Crystal; Space group; System; Theory; Remark; Result
NOY2(10-10); R-3m; 9.8 Å thick film; r2SCAN+D3(BJ); -; D(E) averaged from about 0.2 eV below to about 0.2 eV above E_F 0.256 states/eV per atom
InNY2(001); Cmcm; 7.2 Å thick film; TM; -; D(E) averaged from about 0.2 eV below to about 0.2 eV above E_F 0.632 states/eV per atom
GdPtP; P-6m2; (11-20) surface, 4.1 Å film; r2SCAN; -; "D(E) averaged from about 0.2 eV below to about 0.2 eV above E_F 0.391 states/eV per atom; DOS spin polarization near E_F 43.88 %; maximum local spin moment 6.808 μ_B"
Pd2Pt3(110); I4/mmm; 3.9 Å thick film; HSEsol; -; D(E) averaged from about 0.2 eV below to about 0.2 eV above E_F 1.141 states/eV per atom
HfPd5Cu2; I4/mmm; (100) surface, 10.0 Å film; r2SCAN; -; D(E) averaged from about 0.2 eV below to about 0.2 eV above E_F 0.242 states/eV per atom
CNb2Si(11-20); P63/mmc; 6.4 Å thick film; r2SCAN+D3(BJ)+SOC; -; D(E) averaged from about 0.2 eV below to about 0.2 eV above E_F 0.473 states/eV per atom
Ag2V3(110); I4/mmm; 8.5 Å thick film; BLYP; -; D(E) averaged from about 0.2 eV below to about 0.2 eV above E_F 0.831 states/eV per atom
TaNiGa; P-62m; (10-10) surface, 10.9 Å film; PBEsol; -; D(E) averaged from about 0.2 eV below to about 0.2 eV above E_F 0.798 states/eV per atom
Y2IrNi; Amm2; (010) surface, 3.9 Å film; HSE06; -; D(E) averaged from about 0.2 eV below to about 0.2 eV above E_F 0.499 states/eV per atom
Hf3C2N; P-3m1; -; vdW-DF-cx; -; D(E) averaged from about 0.2 eV below to about 0.2 eV above E_F 0.158 states/eV per atom
MnNiGe; Pnma; (001) surface, 14.0 Å film; r2SCAN; -; "D(E) averaged from about 0.2 eV below to about 0.2 eV above E_F 0.566 states/eV per atom; DOS spin polarization near E_F -26.76 %; maximum local spin moment 4.061 μ_B"
Ag4Au; -; thin (10-11)-oriented layer, ~10 Å slab cut parallel to {733} of the cubic parent structure, with Cu occupying the outermost Ag sites; PBEsol; -; D(E) averaged from about 0.2 eV below to about 0.2 eV above E_F 0.257 states/eV per atom
La6AgGa; I4/mmm; -; PBEsol; -; "D(E) averaged from about 0.2 eV below to about 0.2 eV above E_F 1.180 states/eV per atom; G_H 18.87 GPa; E_Hill 48.30 GPa; stiffness matrix element C11 61.91 GPa; stiffness matrix element C12 24.10 GPa; stiffness matrix element C13 31.14 GPa"
Ir3Sn4; R-3m; -; HSE06; -; D(E) averaged from about 0.2 eV below to about 0.2 eV above E_F 0.302 states/eV per atom
CrAl12; Im-3; (001) surface, 7.5 Å film; r2SCAN; -; "D(E) averaged from about 0.2 eV below to about 0.2 eV above E_F 0.360 states/eV per atom; maximum local spin moment 2.551 μ_B"
AgAu2Ca3In3(10-10); P-62m; 13.7 Å thick film; HSE06; doubtful; D(E) averaged from about 0.2 eV below to about 0.2 eV above E_F 0.395 states/eV per atom
NbS8SnTi2; C2; nanosheet, 2-layer-thick film; rVV10; -; D(E) averaged from about 0.2 eV below to about 0.2 eV above E_F 0.271 states/eV per atom
Al2MnTi; P4/mmm; -; r2SCAN; -; "D(E) averaged from about 0.2 eV below to about 0.2 eV above E_F 0.538 states/eV per atom; Fermi velocity averaged over the Fermi surface 4.041 10⁵ m/s; DOS spin polarization near E_F -22.26 %; maximum local spin moment 3.298 μ_B"
Co5V4(100); I4/mmm; 7.6 Å thick film; r2SCAN; -; D(E) averaged from about 0.2 eV below to about 0.2 eV above E_F 1.099 states/eV per atom
Al4Co2NiRh(10-10); R-3m; 3.5 Å thick film; PBEsol; -; "D(E) averaged from about 0.2 eV below to about 0.2 eV above E_F 0.661 states/eV per atom; DOS spin polarization near E_F -8.37 %; maximum local spin moment 0.456 μ_B"
Na2TiNi2S4; C2/m; (010) surface, 5.2 Å film; optB88-vdW; -; "D(E) averaged from about 0.2 eV below to about 0.2 eV above E_F 0.612 states/eV per atom; DOS spin polarization near E_F -31.53 %; maximum local spin moment 0.685 μ_B"
Y4Ir2Pd; R-3m; -; r2SCAN-L; -; D(E) averaged from about 0.2 eV below to about 0.2 eV above E_F 0.509 states/eV per atom
Co2FeRh; I-4m2; -; r2SCAN+rVV10; -; "D(E) averaged from about 0.2 eV below to about 0.2 eV above E_F 0.704 states/eV per atom; Fermi velocity averaged over the Fermi surface 3.987 10⁵ m/s; DOS spin polarization near E_F -58.20 %; maximum local spin moment 3.079 μ_B"
WPt2Ni; -; (100) film, about 10 Å thick ({110} on the underlying tetragonal axes), with Co for the outermost Ni; HSE06; -; "D(E) averaged from about 0.2 eV below to about 0.2 eV above E_F 0.421 states/eV per atom; DOS spin polarization near E_F -7.95 %; maximum local spin moment 2.043 μ_B"
Ni2PdSc4Zn; R-3m; -; PBEsol; -; "D(E) averaged from about 0.2 eV below to about 0.2 eV above E_F 0.772 states/eV per atom; G_H 36.30 GPa; E_Hill 98.13 GPa; stiffness matrix element C11 166.6 GPa; stiffness matrix element C12 85.56 GPa; stiffness matrix element C13 78.82 GPa"
Al12Re(001); Im-3; 3.7 Å thick film; HSE12s; -; D(E) averaged from about 0.2 eV below to about 0.2 eV above E_F 0.448 states/eV per atom
Zr5FeZn4; P4/mmm; -; WC; -; "D(E) averaged from about 0.2 eV below to about 0.2 eV above E_F 0.468 states/eV per atom; DOS spin polarization near E_F 8.32 %; maximum local spin moment 1.156 μ_B"
tantalum hemicarbide(11-20); P-31m; 10.7 Å thick film; r2SCAN; -; D(E) averaged from about 0.2 eV below to about 0.2 eV above E_F 0.661 states/eV per atom
nickel(110); -; 7.3 Å thick film; WC; -; "D(E) averaged from about 0.2 eV below to about 0.2 eV above E_F 1.739 states/eV per atom; DOS spin polarization near E_F -82.76 %; maximum local spin moment 0.785 μ_B"
AuHfPt2(110); P4/mmm; 4.9 Å thick film; r2SCAN; doubtful; D(E) averaged from about 0.2 eV below to about 0.2 eV above E_F 0.349 states/eV per atom
Pd3W(100); I4/mmm; 3.8 Å thick film; TM; doubtful; D(E) averaged from about 0.2 eV below to about 0.2 eV above E_F 1.108 states/eV per atom
ZnAl; P4/mmm; (110) surface, 7.9 Å film; r2SCAN; doubtful; D(E) averaged from about 0.2 eV below to about 0.2 eV above E_F 0.313 states/eV per atom